Calculated properties

Calculations on Ga4Al2P5As (space group Cm) (-1% biaxial strain in the (001) plane) with r2SCAN yield a harmonic mean of the directional hole effective masses of 0.337 m₀. Calculations on Mo4 S1 Se7 (space group Pm) ([100] axis strained uniaxially by -2.4%) with PBE+D3(BJ) yield a harmonic mean of the directional hole effective masses of 0.983 m₀, a strain energy of 6.768 meV atom⁻¹ and a σ (uniaxial, tension positive) of -4.580 GPa. With LDA, we obtain for GeF2 (space group Pnma) (-0.75% biaxial strain in the (001) plane) (remark: doubtful) a harmonic mean of the directional hole effective masses of 6.914 m₀. Calculations on ZrSn3Se8 (space group P-3m1) with rev-vdW-DF2 (remark: doubtful: the gap is so narrow that the bands may be inverted) yield a harmonic mean of the directional hole effective masses of 0.553 m₀. Calculations on LiCuCl2 (space group P4/mmm) with optB88-vdW yield a harmonic mean of the directional hole effective masses of 1.803 m₀. Calculations on Be1 Cd3 S3 Se1 (space group R3m) with PBEsol (remark: doubtful) yield a harmonic mean of the directional hole effective masses of 0.882 m₀. With r2SCAN, we obtain for N8 Si6 Sr1 (space group Imm2) a harmonic mean of the directional hole effective masses of 1.506 m₀. Calculations on InGa2Al3N6 (space group Cm) with r2SCAN (remark: doubtful) yield a harmonic mean of the directional hole effective masses of 0.757 m₀. With PBE, we obtain for YSc2In2N5 (space group Cmcm) a harmonic mean of the directional hole effective masses of 0.362 m₀. Calculations on Ca3 Mn2 O7 (space group Cmcm) ([001] axis strained uniaxially by -3.6%) with PBE yield a harmonic mean of the directional hole effective masses of 2.220 m₀, a largest local spin magnetic moment μ_spin of 2.381 μ_B, a strain energy of 10.58 meV atom⁻¹ and a σ (uniaxial, tension positive) of -8.376 GPa. With r2SCAN, we obtain for Br3 Cs1 Mg1 (space group P6_3/mmc) a harmonic mean of the directional hole effective masses of 1.442 m₀. With PBE, we obtain for α-Si3N4 (biaxial ε_∥ = +2.4%, (11-20) plane) (remark: doubtful) a harmonic mean of the directional hole effective masses of 1.473 m₀ and a strain energy of 16.78 meV atom⁻¹. With r2SCAN, we obtain for As1 Ga4 P3 (space group Amm2) a harmonic mean of the directional hole effective masses of 0.200 m₀. With PW91, we obtain for a nanosheet of In1 Se1 (biaxial in-plane strain ε = +0.75%) a harmonic mean of the directional hole effective masses of 3.767 m₀. Calculations on S3 Sb4 Se3 (space group Pmn2_1) (biaxial ε_∥ = -1.6%, (010) plane) with PBE+D3(BJ) yield a harmonic mean of the directional hole effective masses of 1.107 m₀, a strain energy of 3.507 meV atom⁻¹ and an avg. in-plane stress (+ = tension) of -1.404 GPa. With rev-vdW-DF2, we obtain for Ba2 O6 Ti1 Zr1 (space group Fm-3m) (remark: doubtful) a harmonic mean of the directional hole effective masses of 1.137 m₀. Calculations on a sheet of ZrTiSeS3O2 (+1% biaxial strain in its plane) with PBEsol yield a harmonic mean of the directional hole effective masses of 0.314 m₀, a strain energy of 1.386 meV atom⁻¹ and a mean in-plane stress (σ_xx + σ_yy)/2 (negative in compression) of 1.249 N/m. Calculations on Bi1 Fe1 O6 Pb1 Ti1 (space group Imm2) (ε_biax = +3% in the (001) plane, all other strains zero) with PBEsol (remark: doubtful) yield a harmonic mean of the directional hole effective masses of 3.106 m₀. Calculations on C2 Ge1 Sn1 (space group Cm) (biaxial ε_∥ = -0.5%, (001) plane) with rev-vdW-DF2 yield a harmonic mean of the directional hole effective masses of 0.397 m₀. Calculations on Ca3PCl3 (space group Pm-3m) (on the lattice of Ca3AsCl3) with PBEsol yield a harmonic mean of the directional hole effective masses of 0.430 m₀. Calculations on O2 Sn1 Zn1 (space group P4mm) (at a pressure of 6 GPa) with rev-vdW-DF2 (remark: doubtful) yield a harmonic mean of the directional hole effective masses of 0.450 m₀. With r2SCAN, we obtain for Al2 In1 O6 Sc1 (space group P-3m1) a harmonic mean of the directional hole effective masses of 1.596 m₀. Calculations on Ca4 Ge1 N4 (space group P2_1/c) (biaxial ε_∥ = +3%, (010) plane) with r²SCAN+D3(BJ)-ATM (remark: doubtful) yield a harmonic mean of the directional hole effective masses of 1.086 m₀. With PBEsol, we obtain for Nb1 O6 Pb2 Y1 (space group Fm-3m) (remark: doubtful) a harmonic mean of the directional hole effective masses of 1.696 m₀.